Simulation summary

crystal  method  remark  result
AlInN2(100) [Pmc21] [wurtzite (11-20)]/MgGeAs2(100) [I-42d] heterojunction  r2SCAN+rVV10 with HSE06 band edges  -  valence band offset ΔE_v (positive if lower in MgGeAs2) -0.87 eV; conduction band offset ΔE_c (positive if lower in MgGeAs2) 0.13 eV
AgAlTe2(101) [I-42d]/GeSb2Te4(0001) [R-3m] heterojunction  r2SCAN+rVV10 with HSE06 band edges  -  valence band offset ΔE_v (positive if lower in GeSb2Te4) -0.51 eV
ZrO2(111) [Fm-3m]/Zn2SnO4(101) [Imma] [spinel (111)] heterojunction  r2SCAN+rVV10 with HSE06 band edges  -  valence band offset ΔE_v (positive if lower in Zn2SnO4) -2.50 eV; conduction band offset ΔE_c (positive if lower in Zn2SnO4) -0.32 eV
GaP(100) [F-43m]/BaTe3(001) [P-421m] heterojunction  r2SCAN+rVV10 with HSE06 band edges  -  valence band offset ΔE_v (positive if lower in BaTe3) 0.05 eV; conduction band offset ΔE_c (positive if lower in BaTe3) 0.88 eV
Fm-3m CrN(100) on I41/amd TaBO4(100)  r2SCAN+rVV10 with HSE06 band edges  -  valence band offset ΔE_v (positive if lower in TaBO4) 2.87 eV; conduction band offset ΔE_c (positive if lower in TaBO4) -0.80 eV
ZnSnP2(100) [I-42d]/MgSiAs2(001) [I-42d] heterojunction, lattice match 3  r2SCAN+rVV10  not checked against measurements  valence band offset ΔE_v (positive if lower in MgSiAs2) 0.12 eV; conduction band offset ΔE_c (positive if lower in MgSiAs2) -0.03 eV
Fm-3m SrSe(100) on F-43m AlSb(100)  r2SCAN+rVV10 with HSE06 band edges  -  valence band offset ΔE_v (positive if lower in AlSb) -1.79 eV; conduction band offset ΔE_c (positive if lower in AlSb) -0.40 eV
CdS(110) [F-43m]/InGaAs2(100) [P-4m2] [zincblende (110)] heterojunction, lattice match 3  r2SCAN+rVV10  this method missed its lab check  valence band offset ΔE_v (positive if lower in InGaAs2) -1.35 eV; conduction band offset ΔE_c (positive if lower in InGaAs2) -0.07 eV